We ran DFT-r2SCAN on Se solute atom at an Zr lattice site near the I2 SF on (0001) of Zr (P6$_{3}$/mmc, hexagonal) and found that its nearest-neighbor distance of Se on the site nearest the fault plane is 3.092 Å, its nearest-neighbor distance of Se far from the fault is 3.144 Å and its defect relaxation volume away from the fault, in the bulk-like region is -10.6 Å³.